Simulation summary

We ran PBEsol+DMFT on the point defect Pt_Rh in CrRh2Sn intermetallic (space group #123) (1 in 16) and found that its largest lasting moment of a d shell in the paramagnet is 3.794 μB and its largest instantaneous moment of a d shell is 3.973 μB.
We ran HSE06 on the (11-20) surface of BaPtAl2 (space group R3m) (10.9 Å film) (remark: doubtful: it includes the strain energy of another functional's geometry) and found that its surface energy is 0.83 J/m².
We ran r²SCAN on Ac4Cu4O4SeS3 (space group #107) and found that its formation energy is -2.26 eV per atom.
When ordered In0.25Ga0.75P0.5Sb0.5 (space group #5) is calculated with HLE16, the hole mass (harmonic mean over directions) is 0.120 m_e.
When the titanium vanadium nickel silicide TiV2NiSi2 (space group #166) is calculated with SevenNet-l3i5 (machine-learned potential), the formation energy is -0.06 eV per atom.
When the neutral point defect V_Si (site 2 of 4) in Si4C (space group #12) (30-atom cell, Si-rich) is calculated with SCAN+rVV10 (remark: doubtful: it includes the strain energy of another functional's geometry), the formation energy is 2.39 eV.
We ran GGA-PBEsol on the neutral point defect V_Mo in Mg2MoPd9 intermetallic (space group #123) (48-atom cell) and found that its density of states within about 0.4 eV of the Fermi level is 0.855 states/eV per atom.
We ran GGA-PBEsol on a SrHN(110) slab (space group #107) (15.9 Å film) and found that its surface energy is 0.24 J/m².
When the (101) surface of Sr3Co2O4Cl2 (space group I4/mmm) (7.6 Å film) is calculated with r2SCAN+rVV10 (remark: doubtful), the work function is 3.76 eV.
We ran HSE06 on GaAl2P3 (space group Cc) and found that its mean distance from Ga to its 4 nearest neighbours is 2.369 Å.
When the point defect F_O (next to 3 Ga and 1 Ni) in inverse spinel nickel gallate (space group #74) (1 in 16) is calculated with PBEsol+DMFT (remark: not the ground state), the largest lasting moment of a d shell in the paramagnet is 1.897 μB and the largest instantaneous moment of a d shell is 1.926 μB.
When an ultrathin sheet of AgBrCl (space group #8) (4 layers) is calculated with r2SCAN+D3(BJ) (remark: doubtful), the work function is 6.54 eV.
When Zn2PAt (space group #122) is calculated with HSE12, the calculated band gap is 2.38 eV.
When the point defect Zr_La in lanthanum ruthenium palladium silicide LaRuPdSi2 (space group #119) (1 in 9) is calculated with r2SCAN+rVV10+SOC, the density of states within about 0.4 eV of the Fermi level is 0.500 states/eV per atom.
We ran HSE06 on the point defect Si_Ga (site 5 of 8) in ordered GaP0.25As0.625Sb0.125 (space group #6) (1 in 16) (remark: doubtful: it includes the strain energy of another functional's geometry) and found that its substitution energy is 1.69 eV.
We ran HSE06 on the point defect Rh_Pt (site 3 of 3) in a sheet of VPt3S2Se6 (11.1% Rh) and found that its height between the outermost atoms is 3.164 Å, its mean distance from the doped site to its 6 nearest neighbours is 2.453 Å and its change in area per atom is -0.766 %.